one Pb interstitial in carbon-doped oxide (SiCOH) with one in four bridges being CH2, charge state +1, ground-state site in each structural model, averaged over models | DFT (r2SCAN) (remark: this method missed its lab check; the glass is a bond-switching model) | d_NN of Pb 2.55 Å